Simulation summary

| Formula | Space group | System | Method | Remark | Result |
|---|---|---|---|---|---|
| SrRh2Ga2 | P4/nmm | (100) surface, 6.5 Å film | r²SCAN | - | density of states within about 0.2 eV of the Fermi energy 0.434 states/eV per atom |
| cubic Yb₄Rh₇As₆ | Im3̄m | neutral ytterbium vacancy, simulation box of 34 atoms | optPBE-vdW | doubtful; 4f moments left out | net μ_spin per cell 0.000 μB |
| tetragonal Ta₅Mo₄(110) surface | I4/mmm | 20.4 Å thick | r2SCAN+SOC | - | calculated energy gap 0.00 eV |
| Sc6CN2 | C2/m | (100) surface, 13.7 Å film | LDA | doubtful: it includes the strain energy of another functional's geometry | specific surface energy 1.43 J/m² |
| rhombohedral AsP₃ | R3 | neutral hydrogen interstitial, simulation box of 36 atoms | r²SCAN | - | calculated largest Eg near the Fermi energy 1.093 eV; calculated highest occupied to lowest unoccupied eigenvalue gap 0.000 eV |
| CoGe | Pnma | - | r2SCAN+rVV10 | - | density of states within about 0.2 eV of the Fermi energy 0.723 states/eV per atom |
| triclinic ordered In₀.₅Ga₀.₅BAs₂ | P1 | - | PBEsol | doubtful: it relaxed to a cell whose proportions differ from the given one's by over 8% | B0 89 GPa |
| tetragonal LaCoPdSb₂ | P4/nmm | - | MACE-MPA-0 (machine-learned potential) | - | V/N 21.4 A^3/atom |
| FeCoNi3 | R3m | (11-20) surface, 6.1 Å film | r²SCAN | - | density of states within about 0.2 eV of the Fermi energy 0.854 states/eV per atom; spin polarization near the Fermi level -67.93 %; largest atomic spin magnetic moment 3.264 μB |
| rhombohedral ScGa₂CrO₆ | R3 | - | AK13 | - | magnetization M 0.30 μB/atom |
| tetragonal ZrNi₂In₅(100) surface | I4/mmm | 8.6 Å thick | r²SCAN | - | E_vac − EF 4.33 eV |
| MnGa2O4 | C2/m | - | r2SCAN+rVV10 | not the ground state; doubtful | hole effective mass mh* harmonically averaged over directions 1.514 m₀ |
| monoclinic NbVS₄ | C2/m | - | r2SCAN+D3(BJ) | - | V/N 18.5 A^3/atom |
| cubic Hf₂MnIr | Fm3̄m | neutral hafnium vacancy, simulation box of 32 atoms | MS-B86bl | - | density of states within about 0.4 eV of the Fermi energy 0.580 states/eV per atom |
| tetragonal NbPt₆Sn | P4/mmm | neutral platinum vacancy (next to 4 Nb and 8 Pt), supercell size: 32 atoms, reference: pure elements | r²SCAN | - | defect formation energy 1.40 eV |
| triclinic In₄Ga₂N₅As | P1 | lead substituting for gallium (4-fold site), sublattice concentration 1/4 | r2SCAN+SOC | - | density of states within about 0.4 eV of the Fermi energy 0.060 states/eV per atom |